{"formula": "tetragonal Sr-Ca-Mg compound Sr2CaMg3", "sg": "#123", "xc": "GGA-PBEsol", "volume [Å³/atom]": 33.6}
{"formula": "HgZnTe2", "sg": "Pna21", "xc": "PET-OMat-S+D3(BJ) (machine-learned potential)", "volume [Å³/atom]": 31.4}
{"formula": "monoclinic potassium scandium hydride K3ScH6", "sg": "#12", "xc": "PET-MAD-S 1.6 (machine-learned potential)", "volume [Å³/atom]": 17.6}
{"formula": "triclinic Mn-Fe-Co-Ni compound Mn3Fe6Co2Ni4", "sg": "#2", "xc": "MEAM (force field)", "volume [Å³/atom]": 11.6}
{"formula": "monoclinic Y-Sc-Ni-Zn compound Y2ScNiZn2", "sg": "#10", "xc": "GGA-PBEsol", "volume [Å³/atom]": 19.5}
{"formula": "monoclinic La4Te3S5", "sg": "#3", "xc": "PET-OMAD-S (machine-learned potential)", "volume [Å³/atom]": 26.0}
{"formula": "cubic copper platinum antimonide CuPtSb", "sg": "#216", "xc": "PET-OMAD-S (machine-learned potential)", "volume [Å³/atom]": 18.6}
{"formula": "MgHg4Se5", "sg": "I-4m2", "xc": "PET-MAD-S 1.6+D3(BJ) (machine-learned potential)", "volume [Å³/atom]": 28.6}